Calculated properties

r2SCAN+rVV10 predicts that a neutral Zn atom on In's site in InN(0001)-(2×2)-In_ad, clean surface (1.30 nm² supercell) (remark: the polar slab has an unscreened field; the reference's carrier lies at the surface, so it depends on that one's depth) has a mean length of the Zn atom's bonds to the host (in an adatom's place) of 2.78 Å, a d̄(Zn–host), top layer, threefold site of 1.98 Å, an average Zn–host bond length for Zn in the third atomic layer of 2.08 Å and a mean length of the Zn atom's bonds to the host in the fifth atomic layer of 2.07 Å.